Computed values

KNaGa2H8 [#166] by r2SCAN -> hole eff. mass (ab plane) 1.2 m0, hole effective mass along [001] 3.7 m0
Cs2CaSn2S4 [C2/m] by r2SCAN+rVV10 -> hole mass along an axis tilted 25° from [101] 0.45 m0, b-axis hole mass m_h,b 1.6 m0, hole mass along an axis tilted 19° from [10−1] 3.6 m0
K2Mg(NH2)4 [P21/c] by r2SCAN -> b-axis hole mass m_h,b 3.5 m0
K3AmSi2O7 [#63] by r2SCAN -> m*_h,a 16 m0, b-axis hole mass m_h,b 25 m0, hole effective mass along [001] 28 m0
TmInSnBr6 [#149] by r2SCAN+rVV10 -> hole eff. mass (ab plane) 1.0 m0, hole effective mass along [001] 3.1 m0
SnPO4 [#12] by r2SCAN -> m_h at 17° to [001] 1.4 m0, b-axis hole mass m_h,b 2.6 m0, hole eff. mass (17° from bc-plane normal) 9.3 m0
Rb2ScNpSe4 [#10] by r2SCAN+rVV10 -> b-axis hole mass m_h,b 0.26 m0
Rb2La2PaS6 [C2/m] by r2SCAN+rVV10 -> hole eff. mass (3° from a) 30 m0, b-axis hole mass m_h,b 48 m0
AgPdO(PO4) [#2] by r2SCAN -> hole eff. mass (19° from a) 4.4 m0, m_h at 19° to the (001) plane normal 5.8 m0, effective mass of holes at 14° to the b-axis 11 m0
PbU3O8 [P-1] by r2SCAN+U -> m_h at 11° to [001] 3.4 m0, hole eff. mass (8° from a) 5.0 m0, hole effective mass at 8° from the normal to the ac plane 29 m0
CuPtO2 [#53] by r2SCAN -> hole effective mass along [001] 1.6 m0, b-axis hole mass m_h,b 1.9 m0, m*_h,a 2.4 m0
Rb3HoY2Te6 [C2/m] by r2SCAN+rVV10 -> b-axis hole mass m_h,b 0.38 m0, m*_h,a 0.38 m0, effective mass of holes along c* 2.6 m0
RbNa2MnH6 [#14] by r2SCAN -> hole mass along an axis tilted 8° from [10−1] 14 m0, b-axis hole mass m_h,b 17 m0, hole mass along an axis tilted 27° from [101] 25 m0
Ca2Ti2O5Se2 [#12] by r2SCAN -> b-axis hole mass m_h,b 1.2 m0, m*_h,a 1.3 m0
Fe5Cr(PO4)6 [#146] by r2SCAN+U -> hole eff. mass (ab plane) 46 m0
zirconium titanate [#13] by r2SCAN -> b-axis hole mass m_h,b 1.7 m0, m_h at 36° to [001] 1.9 m0, hole eff. mass (36° from bc-plane normal) 4.9 m0